Calculated properties

Task: estimate the r2SCAN+D3(BJ) result for TeO2Cl2 (P4/mmm).
Answer: crystallographic density D_x 3.409 g/cm^3, mean distance to the closest neighbouring atom 2.059 angstrom, length of lattice vector a 3.782 angstrom, c-axis lattice parameter 7.848 angstrom and average Cl-site bond length (first coordination sphere) 2.310 angstrom

Task: estimate the hybrid DFT (HSE06) result for Cd2BiSbO6 (R-3).
Answer: crystallographic density D_x 7.872 g/cm^3, mean distance to the closest neighbouring atom 2.074 angstrom, length of lattice vector a 5.763 angstrom, c-axis lattice parameter 14.34 angstrom and mean bond length between the Cd site and its 6 nearest neighbours 2.414 angstrom

Task: estimate the hybrid DFT (HSE06) result for ordered MgSe0.5Te0.5 (Cm) (Cm-type ordering).
Answer: crystallographic density D_x 3.559 g/cm^3, mean distance to the closest neighbouring atom 2.642 angstrom, length of lattice vector a 14.23 angstrom, length of lattice vector b 8.781 angstrom, c-axis lattice parameter 10.43 angstrom and lattice angle β of the conventional cell 133.0 °

Task: estimate the hybrid DFT (HSE06) result for CsRbZnFeH6 (P3m1).
Answer: crystallographic density D_x 3.825 g/cm^3, mean distance to the closest neighbouring atom 1.937 angstrom, length of lattice vector a 6.119 angstrom, c-axis lattice parameter 4.628 angstrom and mean bond length between the Zn site and its 6 nearest neighbours 1.934 angstrom

When Rb2ZnF4 (I4/mmm) is measured, a = 4.104, c = 13.28 Å (K2NiF4 type).
Task: estimate the hybrid DFT (HSE06) result for K2NiF4-type rubidium tetrafluorozincate (I4/mmm).
Answer: crystallographic density D_x 4.309 g/cm^3, mean distance to the closest neighbouring atom 2.281 angstrom, length of lattice vector a 4.177 angstrom, c-axis lattice parameter 13.79 angstrom and mean bond length between the Rb site and its 9 nearest neighbours 2.920 angstrom

Q: What does DFT (r2SCAN) give for Mg6Ni8ZnCd (Cmmm)?
A: The crystallographic density D_x is 6.108 g/cm^3, the mean distance to the closest neighbouring atom is 2.553 angstrom, the length of lattice vector a is 5.790 angstrom, the length of lattice vector b is 12.91 angstrom, the c-axis lattice parameter is 5.769 angstrom and the mean bond length between the Ni site and its 12 nearest neighbours is 2.701 angstrom.

Task: estimate the DFT (r2SCAN) result for MgAu2CoC (P4/mmm).
Answer: crystallographic density D_x 11.24 g/cm^3, mean distance to the closest neighbouring atom 2.208 angstrom, length of lattice vector a 4.374 angstrom, c-axis lattice parameter 3.777 angstrom and mean bond length between the Au site and its 2 nearest neighbours 2.187 angstrom

Task: estimate the DFT (r2SCAN) result for BaRhSO6 (P312).
Answer: crystallographic density D_x 5.082 g/cm^3, mean distance to the closest neighbouring atom 1.820 angstrom, length of lattice vector a 4.936 angstrom, c-axis lattice parameter 5.703 angstrom and mean bond length between the S site and its 6 nearest neighbours 1.677 angstrom

Task: estimate the DFT (r2SCAN) result for Ta3V2Al6 (Cmmm).
Answer: crystallographic density D_x 7.801 g/cm^3, mean distance to the closest neighbouring atom 2.617 angstrom, length of lattice vector a 4.337 angstrom, length of lattice vector b 28.37 angstrom, c-axis lattice parameter 2.791 angstrom and mean bond length between the V site and its 13 nearest neighbours 2.854 angstrom

Q: What does hybrid DFT (HSE06) give for Rb2InAsBr6 (R-3)?
A: The crystallographic density D_x is 3.808 g/cm^3, the mean distance to the closest neighbouring atom is 2.888 angstrom, the length of lattice vector a is 8.134 angstrom, the c-axis lattice parameter is 19.18 angstrom and the mean bond length between the As site and its 6 nearest neighbours is 2.660 angstrom.

Q: What does hybrid DFT (HSE06) give for BeCu2ZrS4 (P1)?
A: The crystallographic density D_x is 4.165 g/cm^3, the mean distance to the closest neighbouring atom is 2.177 angstrom, the length of lattice vector a is 6.044 angstrom, the length of lattice vector b is 6.321 angstrom and the c-axis lattice parameter is 7.422 angstrom.

Task: estimate the DFT (PBEsol) result for Mg6S3SeTe2 (Cm).
Answer: crystallographic density D_x 3.027 g/cm^3, mean distance to the closest neighbouring atom 2.525 angstrom, length of lattice vector a 15.43 angstrom, length of lattice vector b 4.234 angstrom, c-axis lattice parameter 10.02 angstrom and lattice angle β of the conventional cell 105.0 °

Task: estimate the DFT (PBEsol) result for Cu5Ni4 (I4/mmm).
Answer: crystallographic density D_x 9.393 g/cm^3, mean distance to the closest neighbouring atom 2.474 angstrom, length of lattice vector a 7.460 angstrom, c-axis lattice parameter 3.510 angstrom and mean bond length between the Cu site and its 12 nearest neighbours 2.487 angstrom

Q: What does DFT (r2SCAN) give for Mn4Co5 (I4/mmm)?
A: The crystallographic density D_x is 7.808 g/cm^3, the mean distance to the closest neighbouring atom is 2.435 angstrom, the length of lattice vector a is 8.723 angstrom, the c-axis lattice parameter is 2.876 angstrom and the mean bond length between the Mn site and its 8 nearest neighbours is 2.549 angstrom.

Task: estimate the DFT (r2SCAN) result for MnZnS2 (P3m1) (spins alternating (10-11) planes).
Answer: crystallographic density D_x 3.728 g/cm^3 and mean distance to the closest neighbouring atom 2.348 angstrom

Task: estimate the hybrid DFT (HSE06) result for PbCd2ZnSe4 (Cm).
Answer: crystallographic density D_x 5.702 g/cm^3, mean distance to the closest neighbouring atom 2.588 angstrom, length of lattice vector a 14.56 angstrom, length of lattice vector b 8.556 angstrom, c-axis lattice parameter 10.15 angstrom and lattice angle β of the conventional cell 131.5 °